Computed values

With HSE, we obtain for GaK2O4Y (P2/m) a theoretical lowest direct bandgap of 4.182 eV.